DFT (PBEsol) run on tetragonal Ru5Nb2Ti3 in No. 123, (101) surface plane, 12.0 Å film finished: work function = 3.79 eV
DFT (PBEsol) run on cubic In2Pd in No. 225, (111) surface plane, 7.3 Å film (remark: doubtful) finished: work function = 4.18 eV
DFT (PBEsol) run on YInBi2, (110) film, about 9 Å thick finished: work function = 3.83 eV
MVS run on cubic ZnPdRhMg in No. 216, (110) surface plane, 6.4 Å film (remark: doubtful) finished: work function = 4.38 eV
mBEEF run on orthorhombic Mo4WNb in No. 35, (100) surface plane, 7.9 Å film finished: work function = 3.88 eV
DFT (r2SCAN) run on TiAu2 in I4/mmm, (101) surface, 12.7 Å film finished: work function = 4.88 eV
hybrid DFT (HSE06) run on tetragonal In3HfSc2 in No. 123, (110) surface plane, 8.9 Å film finished: work function = 3.78 eV
r2SCAN+SOC run on hexagonal RuTiP in No. 189, (10-10) surface plane, 5.4 Å film finished: work function = 4.04 eV
DFT (PBEsol) run on tetragonal HgTl2SiTe4 in No. 121, (001) surface plane, 17.5 Å film finished: work function = 5.09 eV
HSE12s run on tetragonal PdCoV2 in No. 123, (110) surface plane, 3.7 Å film finished: work function = 4.35 eV
hybrid DFT (HSE06) run on L12 InAg3, (111) surface plane, 9.6 Å film finished: work function = 4.38 eV
r2SCAN+D3(BJ) run on tetragonal AlZn7 in No. 139, (100) surface plane, 5.8 Å film finished: work function = 4.37 eV
hybrid DFT (HSE06) run on Nb2Rh3Zn in P4/mmm, (110) surface, 8.1 Å film finished: work function = 4.51 eV
DFT (PBEsol) run on CaAuAl in P4/nmm, (100) surface, 15.0 Å film finished: work function = 3.52 eV
DFT (r2SCAN) run on tetragonal Al2Cu2Ca in No. 129, (100) surface plane, 6.2 Å film finished: work function = 3.69 eV
DFT (LDA) run on orthorhombic Ga5Ge in No. 65, (100) surface plane, 11.7 Å film finished: work function = 4.46 eV
rev-vdW-DF2 run on hexagonal TaTi2 in No. 191, (10-11) surface plane, 11.3 Å film (remark: doubtful: a label or description may not fit the structure that was computed) finished: work function = 4.58 eV
DFT (PBEsol) run on orthorhombic NiYLa2 in No. 62, (001) surface plane, 9.4 Å film finished: work function = 3.04 eV
DFT (LDA) run on Sc6Se5S in C2/m, (010) surface, 17.1 Å film finished: work function = 3.37 eV
rev-vdW-DF2 run on rhombohedral In2ScSe4 in No. 166, nanosheet, 2 layers finished: work function = 4.28 eV
TM run on SnPdSe3, P(Se) (next to 3 Pd) in a sheet, 1 in 12 finished: work function = 5.20 eV
DFT (r2SCAN) run on tetragonal RuWTa4 in No. 123, (110) surface plane, 9.0 Å film finished: work function = 4.65 eV
DFT (LDA) run on YAsO in Imm2, (100) surface, 9.8 Å film (remark: doubtful: the cell's symmetry or starting geometry may have kept it from a lower structure) finished: work function = 4.06 eV
vdW-DF2 run on orthorhombic Zr6NO2 in No. 58, (001) surface plane, 4.9 Å film finished: work function = 3.49 eV